Simulation summary

glassy InGaZnO₄, O atom (neighbours Zn at 1.94 Å (which has 4 O), Zn at 2.00 Å (5 O), Zn at 2.03 Å (5 O), In at 2.29 Å (6 O); 3.51 Å from the defect) at an O vacancy holding one H (charge -1; as H on metal; the missing O was bonded to 1 In, 1 Ga and 1 Zn; nearest metals Ga at 1.8 Å, Zn at 2.1 Å, In at 2.6 Å, Zn at 2.7 Å and Zn at 3.3 Å) by DFT-r2SCAN (remark: such values missed their lab check; a learned potential made the glass; it may ionize in a larger cell; metals trap two of the electrons, and in HSE06 such forms are almost never as stable as charge +1; includes a lasting rearrangement of the glass) -> ¹⁷O NMR quadrupolar coupling parameter C_Q 3.00 MHz, electric-field-gradient (EFG) asymmetry η 0.09
amorphous multicomponent oxide with In, Ga and Zn cations in a mole ratio of 1:3:6, O atom (bonded to 1 In and 3 Zn; 3.85 Å from the defect) at an O vacancy (charge +2; the missing O was bonded to 1 In and 3 Zn; nearest metals Zn at 2.2 Å, In at 2.4 Å, Zn at 2.8 Å, Ga at 3.0 Å and Zn at 3.0 Å) by LAK on r2SCAN geometries (remark: such values missed their lab check; a learned potential made the glass) -> ¹⁷O NMR quadrupolar coupling parameter C_Q -1.82 MHz
amorphous multicomponent oxide with In, Ga and Zn cations in a mole ratio of 2:1:1, O atom (bonded to 1 In, 1 Ga and 1 Zn; 2.59 Å from the defect) at interstitial H (charge -1; as H on metal; nearest metals In at 1.7 Å, In at 2.1 Å, Zn at 2.5 Å, In at 3.2 Å and In at 3.4 Å) by HSE06 on r2SCAN geometries (remark: such values missed their lab check; a learned potential made the glass; usually not the lowest form at this charge; includes a lasting rearrangement of the glass) -> ¹⁷O NMR quadrupolar coupling parameter C_Q 3.61 MHz
amorphous In-Ga-Zn oxide (In:Ga:Zn = 2:1:2), O atom (bonded to 1 Ga and 2 Zn; to 1 Ga and 3 Zn without the defect; 2.88 Å from the defect) at an O vacancy (charge +2; the missing O was bonded to 1 In and 2 Ga; nearest metals Ga at 2.6 Å, In at 2.7 Å, Ga at 2.8 Å, Zn at 3.3 Å and Ga at 3.3 Å) by LAK on r2SCAN geometries (remark: such values missed their lab check; a learned potential made the glass) -> ¹⁷O NMR quadrupolar coupling parameter C_Q -2.70 MHz
amorphous In-Ga-Zn oxide (In:Ga:Zn = 1:1:2), O atom (bonded to 1 Ga and 2 Zn at 1.85 to 1.93 Å), defect-free, quenched sample 1 by LAK on r2SCAN geometries (remark: such values missed their lab check; a learned potential made the glass) -> ¹⁷O NMR quadrupolar coupling parameter C_Q 3.98 MHz
a-In-Ga-O (cation ratio In:Ga = 1:1), O atom (bonded to 2 In and 1 Ga at 1.83 to 2.24 Å), defect-free, quenched sample 4 by r2SCAN with semicore states (remark: such values missed their lab check; a learned potential made the glass) -> ¹⁷O NMR quadrupolar coupling parameter C_Q 3.77 MHz
a-In-Zn-O (cation ratio In:Zn = 1:3), O atom (of a hydroxyl; neighbours Zn at 2.00 Å (which has 4 O), Zn at 2.17 Å (4 O), In at 2.33 Å (4 O); H at 0.977 Å; 0.98 Å from the defect) at interstitial H (charge -1; as a hydroxyl; nearest metals Zn at 2.4 Å, Zn at 2.5 Å, Zn at 2.6 Å, Zn at 2.6 Å and Zn at 2.7 Å) by HSE06 on r2SCAN geometries (remark: such values missed their lab check; a learned potential made the glass; it may ionize in a larger cell; metals trap two of the electrons, and in HSE06 such forms are almost never as stable as charge +1) -> ¹⁷O NMR quadrupolar coupling parameter C_Q -5.71 MHz, electric-field-gradient (EFG) asymmetry η 0.39
a-In-Ga-O (cation ratio In:Ga = 2:1), O atom (bonded to 3 In and 1 Ga; 3.13 Å from the defect) at interstitial H (charge +1; as a hydroxyl; nearest metals In at 2.6 Å, In at 2.6 Å, In at 2.9 Å, In at 3.2 Å and Ga at 3.4 Å) by LAK on r2SCAN geometries (remark: such values missed their lab check; a learned potential made the glass) -> ¹⁷O NMR quadrupolar coupling parameter C_Q 2.28 MHz
amorphous multicomponent oxide with In, Ga and Zn cations in a mole ratio of 3:1:1, O atom (bonded to 2 In and 2 Ga; 3.82 Å from the defect) at interstitial H (charge +1; as a hydroxyl; nearest metals Zn at 2.4 Å, Zn at 2.4 Å, In at 2.6 Å, Zn at 2.8 Å and Zn at 2.9 Å) by LAK on r2SCAN geometries (remark: such values missed their lab check; a learned potential made the glass) -> ¹⁷O NMR quadrupolar coupling parameter C_Q 3.44 MHz
amorphous multicomponent oxide with In, Ga and Zn cations in a mole ratio of 4:2:3, O atom (bonded to 3 In and 1 Zn; 3.31 Å from the defect) at an O vacancy (charge 0; the missing O was bonded to 4 In; nearest metals In at 2.2 Å, In at 2.2 Å, In at 2.4 Å, In at 2.4 Å and In at 3.1 Å) by HSE06 on r2SCAN geometries (remark: such values missed their lab check; a learned potential made the glass) -> ¹⁷O NMR quadrupolar coupling parameter C_Q 2.47 MHz
amorphous multicomponent oxide with In, Ga and Zn cations in a mole ratio of 2:2:1, O atom (bonded to 3 In and 1 Ga; 3.63 Å from the defect) at interstitial H (charge -1; as a hydroxyl; nearest metals Zn at 2.5 Å, In at 2.7 Å, In at 2.8 Å, Ga at 2.9 Å and Zn at 2.9 Å) by DFT-r2SCAN (remark: such values missed their lab check; a learned potential made the glass; it may ionize in a larger cell; metals trap two of the electrons, and in HSE06 such forms are almost never as stable as charge +1; includes a lasting rearrangement of the glass) -> ¹⁷O NMR quadrupolar coupling parameter C_Q -2.87 MHz, electric-field-gradient (EFG) asymmetry η 0.70